Calculated properties

1. Ga2PtNi3 (space group Cmmm): r2SCAN meta-GGA resistivity times mean free path along worst axis 18.0 ×10⁻¹⁶ Ω m²